compound, space group, case, functional, remark, result
Rh3CuAl4, P4/mmm, -, rev-vdW-DF2, -, atomic volume 13 Å^3/atom
half-Heusler HfRhAs, -, -, DFT-LDA, -, c44 76.26 GPa; Poisson's ratio νH in the Hill approximation 0.343; longitudinal sound velocity vl (polycrystalline) 4.846 km s⁻¹; isotropic aggregate VS 2.368 km s⁻¹; Debye temperature (elastic) 303.5 K
RuPt, P4/nmm, -, r2SCAN meta-GGA, without LO-TO splitting, ω_max(Γ) 242 cm^-1
Ti6Al2O, P-3m1, -, GGA-PBEsol, -, lowest q = 0 optical phonon frequency ν_opt (minus sign if imaginary) 81.36 cm^-1
Au2In2Sb, P-3m1, -1.5% uniaxial strain along [11-20], MS-B86bl, -, calculated band-gap energy 0.0 eV
ZnInGaTe2Se2, C2, -, N12, -, atomic volume 29 Å^3/atom
Ti6InSn, Pm-3, -, PBEsol+DMFT, -, calculated band-gap energy 0.0 eV
CaMgS2, Cmcm, -, r2SCAN meta-GGA, -, ρ 2.394 g cm⁻³; average nearest-neighbor distance 2.523 Å; unit-cell edge length a 4.065 Å; lattice parameter b 15.87 Å; lattice constant c 5.530 Å; minimum nearest-neighbour distance for Mg 2.407 Å